Calculated properties

| crystal | system | method | remark | result |
|---|---|---|---|---|
| reaction Ru(chd)(CO)3* → Ru(CO)3* + chd* on Ru(0001) precovered with 3.8 NH per nm² | 1.59 nm² cell, chd: 1,3-cyclohexadiene | harmonic transition-state theory on rev-vdW-DF2 | this method missed its lab check on clean surfaces' barriers; the barrier may be too high, as the path starts above the reactants' lowest state; only an estimate, as no saddle converged; may be too fast, as any rise to the separated fragments isn't counted | log10(k_f/s⁻¹) at 200 °C -10.3; log10(k_f/s⁻¹) at 300 °C -5.9; log10(k_f/s⁻¹) at 400 °C -2.9; log10 of the probability of reaction per impinging gas molecule at 300 °C, provided the layer does not block it 0.0 |
| elementary step SiHCl* + * → SiCl* + H* on Mo(321) | - | harmonic transition-state theory on rev-vdW-DF2 | this method missed its lab check on barriers | log10(k_f/s⁻¹) at 200 °C 12.9; log10(k_f/s⁻¹) at 300 °C 13.0; log10(k_f/s⁻¹) at 400 °C 13.0; base-10 logarithm of the per-site reverse rate constant in s⁻¹ at 300 °C and unit coverages 8.3 |
| CHNC + O → CNC + OH reaction with all species adsorbed on Co(0001) | - | harmonic transition-state theory on rev-vdW-DF2 | this method missed its lab check on barriers | lg(k_f/s⁻¹) at 200 °C, site-normalised, unit coverages 1.2; lg(k_f/s⁻¹) at 300 °C, site-normalised, unit coverages 3.3; lg(k_f/s⁻¹) at 400 °C, site-normalised, unit coverages 4.7; base-10 logarithm of the per-site reverse rate constant in s⁻¹ at 300 °C and unit coverages 6.1 |
| the reaction CH* → C* + H* on Si-terminated CoSi2(111) | - | harmonic transition-state theory on r2SCAN+rVV10//rev-vdW-DF2 | the same calculation in rev-vdW-DF2 missed its lab check on barriers; the surface itself rearranges | log10(k_f/s⁻¹) at 200 °C 0.0; log10(k_f/s⁻¹) at 300 °C 2.4; log10(k_f/s⁻¹) at 400 °C 4.0; base-10 logarithm of the per-site reverse rate constant in s⁻¹ at 300 °C and unit coverages 6.7 |
| the reaction NO* → N* + O* on Al-terminated RuAl(100) | - | harmonic transition-state theory on r2SCAN+rVV10//rev-vdW-DF2 | the same calculation in rev-vdW-DF2 missed its lab check on barriers | log10(k_f/s⁻¹) at 200 °C 12.6; log10(k_f/s⁻¹) at 300 °C 12.6; log10(k_f/s⁻¹) at 400 °C 12.7; base-10 logarithm of the per-site reverse rate constant in s⁻¹ at 300 °C and unit coverages -3.3 |
| iodine transfer from adsorbed SiIOCH(CH₂N(CH₃)₂)(CH₃) to the Si-terminated (111) face of NiSi₂ (forming SiOCH(CH₂N(CH₃)₂)(CH₃)* + I*) | - | harmonic transition-state theory on rev-vdW-DF2 | this method missed its lab check on barriers; close to its periodic image, so may depend on the cell's size | log10(k_f/s⁻¹) at 200 °C 12.3; log10(k_f/s⁻¹) at 300 °C 12.3; log10(k_f/s⁻¹) at 400 °C 12.4; base-10 logarithm of the per-site reverse rate constant in s⁻¹ at 300 °C and unit coverages 10.6 |
| the reaction CH2CHCHCH2O* + O* → CH2CHCHCHO* + OH* on Rh(211) | - | harmonic transition-state theory on rev-vdW-DF2 | this method missed its lab check on barriers | lg(k_f/s⁻¹) at 200 °C, site-normalised, unit coverages 1.0; lg(k_f/s⁻¹) at 300 °C, site-normalised, unit coverages 3.1; lg(k_f/s⁻¹) at 400 °C, site-normalised, unit coverages 4.6; base-10 logarithm of the per-site reverse rate constant in s⁻¹ at 300 °C and unit coverages -5.4 |
| CHCCH(ads) → CHC(ads) + CH(ads) on PtSi(011) with Si termination, axes b < a < c | - | harmonic transition-state theory on optB88-vdW//rev-vdW-DF2 | the same calculation in rev-vdW-DF2 missed its lab check on barriers | log10(k_f/s⁻¹) at 200 °C -17.3; log10(k_f/s⁻¹) at 300 °C -11.8; log10(k_f/s⁻¹) at 400 °C -7.9 |
| elementary step cyclo[CH₂CH₂CH₂CH₂CH]* → cyclo[CH₂CH₂CH₂CHCH]* + H* over Si-terminated RhSi(011) (MnP structure, lattice parameters b < a < c) | - | harmonic transition-state theory on optB88-vdW//rev-vdW-DF2 | the same calculation in rev-vdW-DF2 missed its lab check on barriers | log10(k_f/s⁻¹) at 200 °C 1.2; log10(k_f/s⁻¹) at 300 °C 3.3; log10(k_f/s⁻¹) at 400 °C 4.8; base-10 logarithm of the per-site reverse rate constant in s⁻¹ at 300 °C and unit coverages 7.3 |
| reaction Co(tmeda)Cl* → CoCl* + tmeda* on Al/Co-terminated CoAl(110) | tmeda: tetramethylethylenediamine | harmonic transition-state theory on rev-vdW-DF2 | this method missed its lab check on barriers; only an estimate, as no saddle converged | log10(k_f/s⁻¹) at 200 °C 7.1; log10(k_f/s⁻¹) at 300 °C 8.1; log10(k_f/s⁻¹) at 400 °C 8.8 |
| CH₂NH₂(ads) → CHNH₂(ads) + H(ads) on Si-terminated C54-phase TiSi₂(111) | - | harmonic transition-state theory on rev-vdW-DF2 | this method missed its lab check on barriers | log10(k_f/s⁻¹) at 200 °C 4.2; log10(k_f/s⁻¹) at 300 °C 5.7; log10(k_f/s⁻¹) at 400 °C 6.8; base-10 logarithm of the per-site reverse rate constant in s⁻¹ at 300 °C and unit coverages 7.1 |
| the reaction CHNH* → HCN* + H* on Al/Rh-terminated RhAl(110) | - | harmonic transition-state theory on r2SCAN+rVV10//rev-vdW-DF2 | the same calculation in rev-vdW-DF2 missed its lab check on barriers; further bonds break past the saddle | log10(k_f/s⁻¹) at 200 °C -0.9; log10(k_f/s⁻¹) at 300 °C 1.8; log10(k_f/s⁻¹) at 400 °C 3.7; base-10 logarithm of the per-site reverse rate constant in s⁻¹ at 300 °C and unit coverages 0.2 |
| the reaction RuCl4* + Si* → RuCl3* + SiCl* on Ru/Si-terminated CsCl-type RuSi(110) | - | harmonic transition-state theory on optB88-vdW//rev-vdW-DF2 | the same calculation in rev-vdW-DF2 missed its lab check on barriers; the barrier may be too low, as DFT didn't follow the whole path | lg(k_f/s⁻¹) at 200 °C, site-normalised, unit coverages 7.8; lg(k_f/s⁻¹) at 300 °C, site-normalised, unit coverages 8.7; lg(k_f/s⁻¹) at 400 °C, site-normalised, unit coverages 9.2; base-10 logarithm of the per-site reverse rate constant in s⁻¹ at 300 °C and unit coverages 2.4 |
| decomposition of adsorbed Al(CH₃CH(CH₂)CH₃)2Cl to adsorbed Al(CH₃CH(CH₂)CH₃)2 and adsorbed Cl on Al₃Sc(111) terminated by both Al and Sc | - | harmonic transition-state theory on r2SCAN+rVV10//rev-vdW-DF2 | the same calculation in rev-vdW-DF2 missed its lab check on barriers; no saddle, as the path falls straight to the products | log10(k_f/s⁻¹) at 200 °C 10.5; log10(k_f/s⁻¹) at 300 °C 10.8; log10(k_f/s⁻¹) at 400 °C 11.1; base-10 logarithm of the per-site reverse rate constant in s⁻¹ at 300 °C and unit coverages 9.5; log10 of the reactive sticking coefficient at 300 °C 0.0 |
| the reaction AlH(CH3)2* + TaI5* → AlH(CH3)2I* + TaI4* on Al-terminated Al3Ta(110) | - | harmonic transition-state theory on r2SCAN+rVV10//rev-vdW-DF2 | the same calculation in rev-vdW-DF2 missed its lab check on barriers; only an estimate, as no saddle converged | lg(k_f/s⁻¹) at 200 °C, site-normalised, unit coverages 4.6; lg(k_f/s⁻¹) at 300 °C, site-normalised, unit coverages 6.0; lg(k_f/s⁻¹) at 400 °C, site-normalised, unit coverages 6.9; base-10 logarithm of the per-site reverse rate constant in s⁻¹ at 300 °C and unit coverages -1.5 |
| reaction Ti(CH3CH(CH2)CH3)(CH3)Cl2* → Ti(CH3C(CH2)CH3)(CH3)Cl2* + H* on Al-terminated γ-TiAl(110) | - | harmonic transition-state theory on optB88-vdW//rev-vdW-DF2 | the same calculation in rev-vdW-DF2 missed its lab check on barriers; further bonds break past the saddle | log10(k_f/s⁻¹) at 200 °C 4.9; log10(k_f/s⁻¹) at 300 °C 6.4; log10(k_f/s⁻¹) at 400 °C 7.4; base-10 logarithm of the per-site reverse rate constant in s⁻¹ at 300 °C and unit coverages 6.9 |
| reaction AlH(Cp)* → AlH* + (Cp)* on Al-terminated θ-CuAl2(001) | - | harmonic transition-state theory on optB88-vdW//rev-vdW-DF2 | the same calculation in rev-vdW-DF2 missed its lab check on barriers | log10(k_f/s⁻¹) at 200 °C 9.4; log10(k_f/s⁻¹) at 300 °C 9.9; log10(k_f/s⁻¹) at 400 °C 10.3; base-10 logarithm of the per-site reverse rate constant in s⁻¹ at 300 °C and unit coverages 8.6 |
| elementary step SiOCH₃* → CH₃O* + Si* on the Si-terminated (101̄2) surface of NbSi₂ | - | harmonic transition-state theory on RPBE//rev-vdW-DF2 | - | log10(k_f/s⁻¹) at 200 °C -0.3; log10(k_f/s⁻¹) at 300 °C 1.7; log10(k_f/s⁻¹) at 400 °C 3.2; base-10 logarithm of the per-site reverse rate constant in s⁻¹ at 300 °C and unit coverages 3.7 |
| dissociation of cyclo[CH₂CH₂CH₂CH₂CH]* into cyclo[CH₂CH₂CH₂CHCH]* and H* on the Si-terminated IrSi(011) surface (axes b < a < c) | - | harmonic transition-state theory on optB88-vdW//rev-vdW-DF2 | the same calculation in rev-vdW-DF2 missed its lab check on barriers | log10(k_f/s⁻¹) at 200 °C 3.1; log10(k_f/s⁻¹) at 300 °C 4.8; log10(k_f/s⁻¹) at 400 °C 6.0; base-10 logarithm of the per-site reverse rate constant in s⁻¹ at 300 °C and unit coverages 8.2 |
| H atom transfer from adsorbed SiH₃OH to the Si-terminated (112) surface of tetragonal WSi₂, leaving SiH₂OH* | - | harmonic transition-state theory on RPBE//rev-vdW-DF2 | - | log10(k_f/s⁻¹) at 200 °C 8.2; log10(k_f/s⁻¹) at 300 °C 8.8; log10(k_f/s⁻¹) at 400 °C 9.2; base-10 logarithm of the per-site reverse rate constant in s⁻¹ at 300 °C and unit coverages 1.6; log10 of the reactive sticking coefficient at 300 °C -8.1 |
| Al(N(CH₃)₂)I2(ad) dissociation to Al(N(CH₃)₂)I(ad) + I(ad) over Al₃Ti(110) (Al termination) | - | harmonic transition-state theory on optB88-vdW//rev-vdW-DF2 | the same calculation in rev-vdW-DF2 missed its lab check on barriers | log10(k_f/s⁻¹) at 200 °C 11.7; log10(k_f/s⁻¹) at 300 °C 11.8; log10(k_f/s⁻¹) at 400 °C 11.9; base-10 logarithm of the per-site reverse rate constant in s⁻¹ at 300 °C and unit coverages 11.7; log10 of the reactive sticking coefficient at 300 °C 0.0 |
| CH₃C(C)CH₂* decomposition to CH₂C(C)CH₂* + H* over Mo/N-terminated β-Mo₂N(001) | - | harmonic transition-state theory on RPBE//rev-vdW-DF2 | - | log10(k_f/s⁻¹) at 200 °C 8.9; log10(k_f/s⁻¹) at 300 °C 9.5; log10(k_f/s⁻¹) at 400 °C 10.0; base-10 logarithm of the per-site reverse rate constant in s⁻¹ at 300 °C and unit coverages 5.4 |
| the reaction Al(acac)I2* → AlI2* + acac* on Al/Ir-terminated IrAl(110) | acac: acetylacetonate | harmonic transition-state theory on rev-vdW-DF2 | this method missed its lab check on barriers; the barrier may be far too high, as the path may not begin at the reactant's lowest pose; DFT didn't follow the whole path | log10(k_f/s⁻¹) at 200 °C 2.6; log10(k_f/s⁻¹) at 300 °C 4.4; log10(k_f/s⁻¹) at 400 °C 5.7; base-10 logarithm of the per-site reverse rate constant in s⁻¹ at 300 °C and unit coverages 9.8; log10 of the reactive sticking coefficient at 300 °C 0.0 |
| the reaction SiF4* → SiF3* + F* on Ni/Si-terminated NiSi(010) (axes b < a < c) | - | harmonic transition-state theory on RPBE//rev-vdW-DF2 | - | log10(k_f/s⁻¹) at 200 °C 1.5; log10(k_f/s⁻¹) at 300 °C 3.3; log10(k_f/s⁻¹) at 400 °C 4.6; base-10 logarithm of the per-site reverse rate constant in s⁻¹ at 300 °C and unit coverages -0.5; log10 of the reactive sticking coefficient at 300 °C -12.6 |
| the reaction CH3N(CH3)CHCHN(CH3)CH3* → CH3N(CH2)CHCHN(CH3)CH3* + H* on Ni-terminated δ-Ni2Si(100) (axes b < a < c) | - | harmonic transition-state theory on RPBE//rev-vdW-DF2 | - | log10(k_f/s⁻¹) at 200 °C 6.6; log10(k_f/s⁻¹) at 300 °C 7.8; log10(k_f/s⁻¹) at 400 °C 8.7; base-10 logarithm of the per-site reverse rate constant in s⁻¹ at 300 °C and unit coverages 7.4; log10 of the reactive sticking coefficient at 300 °C -5.5 |
| elementary step W(CO)₆* + * → W(CO)₅* + CO* on W(110) | - | harmonic transition-state theory on optB88-vdW//rev-vdW-DF2 | the same calculation in rev-vdW-DF2 missed its lab check on barriers; the path may rise further; only an estimate, as no saddle converged | log10(k_f/s⁻¹) at 200 °C 7.6; log10(k_f/s⁻¹) at 300 °C 8.3; log10(k_f/s⁻¹) at 400 °C 8.8; base-10 logarithm of the per-site reverse rate constant in s⁻¹ at 300 °C and unit coverages -35.8; log10 of the reactive sticking coefficient at 300 °C -4.7 |
| the reaction CCH2CHC* + O* → CCHCHC* + OH* on Ir(211) | - | harmonic transition-state theory on optB88-vdW//rev-vdW-DF2 | the same calculation in rev-vdW-DF2 missed its lab check on barriers | lg(k_f/s⁻¹) at 200 °C, site-normalised, unit coverages 0.0; lg(k_f/s⁻¹) at 300 °C, site-normalised, unit coverages 2.2; lg(k_f/s⁻¹) at 400 °C, site-normalised, unit coverages 3.8; base-10 logarithm of the per-site reverse rate constant in s⁻¹ at 300 °C and unit coverages 3.1 |
| reaction Ta(cyclo[CCHCHCHCH])(Cp)* → Ta(Cp)* + cyclo[CCHCHCHCH]* on Si-terminated TaSi2(10-12) | - | harmonic transition-state theory on rev-vdW-DF2 | this method missed its lab check on barriers | log10(k_f/s⁻¹) at 200 °C 4.3; log10(k_f/s⁻¹) at 300 °C 5.8; log10(k_f/s⁻¹) at 400 °C 7.0; base-10 logarithm of the per-site reverse rate constant in s⁻¹ at 300 °C and unit coverages 1.7 |
| the reaction H2O* + Cl* → HCl* + OH* on Ni(111) | - | harmonic transition-state theory on r2SCAN+rVV10//rev-vdW-DF2 | the same calculation in rev-vdW-DF2 missed its lab check on barriers | lg(k_f/s⁻¹) at 200 °C, site-normalised, unit coverages 0.6; lg(k_f/s⁻¹) at 300 °C, site-normalised, unit coverages 2.8; lg(k_f/s⁻¹) at 400 °C, site-normalised, unit coverages 4.3; base-10 logarithm of the per-site reverse rate constant in s⁻¹ at 300 °C and unit coverages 12.1 |
| elementary step CH₂N* → CH₂* + N* at the Co/Si-terminated (100) surface of CoSi | - | harmonic transition-state theory on RPBE//rev-vdW-DF2 | - | log10(k_f/s⁻¹) at 200 °C -2.6; log10(k_f/s⁻¹) at 300 °C 0.2; log10(k_f/s⁻¹) at 400 °C 2.2; base-10 logarithm of the per-site reverse rate constant in s⁻¹ at 300 °C and unit coverages 3.0 |
| the reaction SiHBr* → SiBr* + H* on Si-terminated hexagonal MoSi2(10-11) | - | harmonic transition-state theory on rev-vdW-DF2 | this method missed its lab check on barriers | log10(k_f/s⁻¹) at 200 °C 13.0; log10(k_f/s⁻¹) at 300 °C 13.1; log10(k_f/s⁻¹) at 400 °C 13.1; base-10 logarithm of the per-site reverse rate constant in s⁻¹ at 300 °C and unit coverages 8.5 |
| elementary step Ti(HF)(NH)F₂* → Ti(NH)F₂* + HF* on TiN(100) with mixed N/Ti termination | - | harmonic transition-state theory on RPBE//rev-vdW-DF2 | freeing the products takes more than this barrier; no saddle, as the path falls straight to the products; a reactant or product has no intact minimum | log10(k_f/s⁻¹) at 200 °C 13.0; log10(k_f/s⁻¹) at 300 °C 13.1; log10(k_f/s⁻¹) at 400 °C 13.1 |